First-principles data

A magnesium–magnesium defect pair (Mg_{Si}–Mg_{Si}) in 4H-SiC (4H polytype, charge 0, spin 2, on the hexagonal site of Si and the quasi-cubic site of Si, about C1 symmetry, nucleus: Si with 4 C at 1.84 to 1.88 Å, 3.89 Å from the atom with the most spin) was studied in r2SCAN on HSE06 geometries (remark: a state with opposed spins is lower; the ground state is unsure; the isotropic part lacks core polarization), where its isotropic ²⁹Si hyperfine coupling a equals 12.0 MHz and its axial ²⁹Si hyperfine coupling b (A∥ = a + 2b) equals 0.23 MHz.